Within HSE06 hybrid DFT, the neutral point defect v_Ga (site 2 of 2) in InGa6N7 in R3 (cell size N_atoms = 28) is found to have a computed occupied-unoccupied gap of 1.045 eV, a total spin moment per cell of 3 Bohr magnetons and a maximum local spin moment of 0.554 Bohr magnetons.

Within DFT (PBEsol), the point defect Cl_S (site 2 of 2) in Hg5S3Se2 in C2 (16.7% Cl doping) is found to have a computed occupied-unoccupied gap of 0.000 eV.

Within r2SCAN meta-GGA, P substituting for As in chalcopyrite CdGeAs2 in I-42d (1 in 16) is found to have a computed occupied-unoccupied gap of 0.169 eV.

The point defect Cd_Tl in Pd2TlSe3 in P-3m1 (1-in-6 replacement) was studied in HSE06 hybrid DFT, where its computed occupied-unoccupied gap equals 0.000 eV.

Within HSE06 hybrid DFT, Zn substituting for Si in RuPdGeSi in Pmn21 (1 in 8) is found to have a computed occupied-unoccupied gap of 0.000 eV.

rocksalt YN in Fm-3m was studied in DFT (PBEsol), where its computed occupied-unoccupied gap equals 0.069 eV.

The neutral point defect v_Si (next to 2 Ge, 1 Si and 1 Sn) in Sn5Ge2Si5 in P1 (cell size N_atoms = 24) was studied in DFT (PBEsol), where its computed occupied-unoccupied gap equals 0.000 eV.

The neutral point defect P_Al (site 1 of 4) in Al7PSb6 in I-4m2 (cell size N_atoms = 28) was studied in r2SCAN meta-GGA, where its computed occupied-unoccupied gap equals 0.000 eV.

Within DFT (PBEsol), the point defect Ge_As (site 4 of 6) in InAl4BAs6 in P3m1 (1-in-24 replacement) (remark: doubtful: the moment doesn't fit the electron count, so bands are partly filled on this k-mesh) is found to have a computed occupied-unoccupied gap of 0.000 eV.

Within DFT (PBEsol), wolframite-type FeVO4 in P2/c (remark: not the ground state; doubtful: the moment doesn't fit the electron count, so bands are partly filled on this k-mesh) is found to have a computed occupied-unoccupied gap of 0.000 eV.

4H-Ge in P6_3/mmc was studied in SOGGA, where its computed occupied-unoccupied gap equals 0.015 eV.

Within DFT (PBEsol), the point defect Bi_Ge in Sr3GeO in Imma (1-in-8 replacement) is found to have a computed occupied-unoccupied gap of 0.000 eV.

Within HSE06 hybrid DFT, In substituting for Hg in HgSe in P42/mnm (1 in 16) is found to have a computed occupied-unoccupied gap of 0.000 eV.

Within HSE06 hybrid DFT, the neutral point defect v_In (site 2 of 4) in In4NAs3 in P2_1 (cell size N_atoms = 32) is found to have a computed occupied-unoccupied gap of 0.000 eV.

The point defect Bi_Te (site 4 of 5) in Hg5ZnSeTe5 in P1 (1-in-15 replacement) was studied in HSE06 hybrid DFT, where its computed occupied-unoccupied gap equals 0.000 eV.

The point defect H_O in zircon-type LaVO4 (12.5% H doping) was studied in vdW-DF-C09, where its computed occupied-unoccupied gap equals 0.176 eV.

CsNa2As in Pmmn was studied in DFT-LDA, where its computed occupied-unoccupied gap equals 0.031 eV.

The point defect W_Ta in TaVO5 in P4/n (1-in-4 replacement) was studied in r2SCANh, where its computed occupied-unoccupied gap equals 0.000 eV.

Within OFR2, Sb2SeTe2 in P-1 is found to have a computed occupied-unoccupied gap of 0.189 eV.

Within rVV10, In5GaSe4S2 in P3m1 is found to have a computed occupied-unoccupied gap of 0.136 eV.

Sn substituting for Ga in AgGaP2Se6 in P-31c (1 in 4) was studied in DFT-LDA, where its computed occupied-unoccupied gap equals 0.000 eV.

The point defect Re_Pb in β-PbO2 in P4_2/mnm (1-in-8 replacement) was studied in MS0, where its computed occupied-unoccupied gap equals 0.000 eV.

The point defect Cd_Ga (next to 1 As and 3 Sb) in In4Ga2As3Sb3 in P1 (1-in-6 replacement) was studied in HSE06 hybrid DFT, where its computed occupied-unoccupied gap equals 0.000 eV.

Within HSE06 hybrid DFT, the point defect Sb_Mo in HfMoO4 in I4_1/amd (1-in-4 replacement) is found to have a computed occupied-unoccupied gap of 0.822 eV, a total spin moment per cell of 5 Bohr magnetons and a maximum local spin moment of 1.461 Bohr magnetons.

Within r2SCAN+rVV10, the point defect Rh_W in monoclinic MgWO4 (1-in-8 replacement) is found to have a computed occupied-unoccupied gap of 1.082 eV.

Within DFT (PBEsol), a neutral Hg-on-S antisite (site 3 of 3) in HgZn5S3Se3 in Pmm2 (24-atom cell) is found to have a computed occupied-unoccupied gap of 0.000 eV.

The point defect Ge_Al (site 7 of 7) in Al7As5Sb2 in R3m (1-in-21 replacement) was studied in HSE06 hybrid DFT, where its computed occupied-unoccupied gap equals 0.000 eV.

Within HSE06 hybrid DFT, the point defect Si_Al in GaAlB2As4 in Amm2 (1-in-4 replacement) is found to have a computed occupied-unoccupied gap of 0.000 eV.

The point defect Te_I in Sr2OI2 in Ibam (1-in-12 replacement) was studied in CAM-B3LYP, where its computed occupied-unoccupied gap equals 4.234 eV, its total spin moment per cell equals 1 Bohr magnetons and its maximum local spin moment equals 0.647 Bohr magnetons.

The neutral point defect v_Pr in Ba2PrSbO6 in R-3 (cell size N_atoms = 40) was studied in HISS, where its computed occupied-unoccupied gap equals 3.498 eV, its total spin moment per cell equals 3 Bohr magnetons and its maximum local spin moment equals 1.025 Bohr magnetons.

The point defect Ga_Cd in CdHgSTe in Cm (25% Ga-doped, at a (11-20) biaxial strain of +1.5% (ordered structure's axes)) was studied in DFT (PBEsol), where its computed occupied-unoccupied gap equals 0.000 eV.

The point defect Ge_N in SiC2N4 in Pn-3m (1-in-16 replacement) was studied in HSE06 hybrid DFT, where its computed occupied-unoccupied gap equals 0.805 eV, its total spin moment per cell equals 1 Bohr magnetons and its maximum local spin moment equals 0.330 Bohr magnetons.